{"compound": "Au₄PdSr", "space_group": "P-6m2", "method": "r2SCAN meta-GGA", "lattice constant a [Å]": 5.610, "lattice constant c [Å]": 4.555}
{"compound": "Ag₃Au (001)", "space_group": "Cmcm", "system": "t_film = 7.1 Å", "method": "r2SCAN meta-GGA", "remark": "doubtful: the k-mesh, or the interpolation on it, may be too coarse", "work function [eV]": 4.79}
{"compound": "MgCaSe₂", "space_group": "Amm2", "method": "PBEsol+D3(BJ)", "remark": "doubtful: it includes the strain energy of another functional's geometry", "energy of mixing from MgSe and CaSe in the P63mc structure [meV/atom]": 20.16}
{"compound": "Al₃In₃PAs₅", "space_group": "Pm", "system": "Si substitutional on Al (SiAl) (next to 3 As and 1 P), 1 out of 6", "method": "DFT (PBEsol)", "remark": "doubtful", "net spin moment of the cell [μB]": 0.118, "largest spin moment on one atom [μB]": 0.020}